First-principles data

At the DFT-r2SCAN level, the FeNi5(110) surface in P4/mmm (10.4 Å film) shows a surface energy of 2.51 J/m^2. According to DFT-r2SCAN, the (10-10) surface of TiRhGe in P63/mmc (11.2 Å film) has a surface energy of 1.96 J/m^2. At the r2SCAN+SOC level, the AuMoTi2(110) surface in P4/mmm (11.3 Å film) shows a surface energy of 2.05 J/m^2. According to DFT-r2SCAN, the AgS2(001) surface in Pa-3 (15.3 Å film) has a surface energy of 0.31 J/m^2. According to r2SCAN+rVV10, the Al4NbNi2Ta(010) surface in Cm (3.8 Å film) has a surface energy of 1.86 J/m^2. At the r2SCAN+rVV10 level, the Au3Lu(100) surface in Pmmn (7.4 Å film) shows a surface energy of 1.36 J/m^2. According to DFT-PBEsol, the Nb4SbSe8(001) surface in F-43m (5.3 Å film) has a surface energy of 0.40 J/m^2. According to HISS, the (11-20) surface of Na2Ta2SeS3 in P3m1 (5.1 Å film) (remark: doubtful: it includes the strain energy of another functional's geometry) has a surface energy of 1.12 J/m^2. According to DFT-HSE06, the AlMo4Nb5(110) surface in P4/mmm (9.1 Å film) (remark: doubtful: it includes the strain energy of another functional's geometry) has a surface energy of 2.65 J/m^2. According to DFT-r2SCAN, the (11-20) surface of LaPdSi in P63/mmc (6.3 Å film) has a surface energy of 1.36 J/m^2. At the HISS level, the Mg2S2SeZn(110) surface in Cmc2_1 (12.0 Å film) (remark: doubtful: it includes the strain energy of another functional's geometry) shows a surface energy of 0.49 J/m^2. According to DFT-r2SCAN, the O6SnSr2Zr(010) surface in P2_1/c (8.7 Å film) has a surface energy of 1.40 J/m^2. According to HISS, the (11-20) surface of LiBaInCl6 in P312 (6.6 Å film) (remark: doubtful: it includes the strain energy of another functional's geometry) has a surface energy of 0.15 J/m^2. According to DFT (LDA), the Mg5Zn(110) surface in P4/mmm (6.7 Å film) (remark: doubtful: it includes the strain energy of another functional's geometry) has a surface energy of 0.82 J/m^2. According to HISS, the (10-10) surface of Mg3Y3CuZn2 in P-62m (6.4 Å film) (remark: doubtful: it includes the strain energy of another functional's geometry) has a surface energy of 1.29 J/m^2. At the DFT-HSE06 level, the Hg3S4Zn(010) surface in Cm (4.0 Å film) shows a surface energy of 0.17 J/m^2. At the DFT-HSE06 level, the (001) surface of MgMnF4 in C2/c (3.6 Å film) shows a surface energy of 0.47 J/m^2. At the SevenNet-l3i5 (machine-learned potential) level, the Cu4GaPt(10-10) surface in P-3m1 (14.4 Å film) shows a surface energy of 1.03 J/m^2. At the HSEsol level, the MgNiSc(110) surface in P4/mmm (6.7 Å film) (remark: doubtful: it includes the strain energy of another functional's geometry) shows a surface energy of 1.27 J/m^2. At the PET-OMat-S (machine-learned potential) level, the CoGeNb(010) surface in Pnma (3.7 Å film) shows a surface energy of 2.00 J/m^2. According to DFT-HSE06, the (100) surface of CsCdInP2 in C2/m (6.8 Å film) has a surface energy of 0.23 J/m^2. According to r2SCAN+rVV10, the (101) surface of HfCoGe2 in P4/nmm (10.4 Å film) has a surface energy of 1.97 J/m^2. At the DFT-HSE06 level, the C2HfSb2Sc3(11-20) surface in P3m1 (5.1 Å film) (remark: doubtful: it includes the strain energy of another functional's geometry) shows a surface energy of 1.64 J/m^2. At the r2SCAN+D3(BJ) level, the AgCd2GaO4(100) surface in I-42m (5.1 Å film) (remark: doubtful: it includes the strain energy of another functional's geometry) shows a surface energy of 1.38 J/m^2.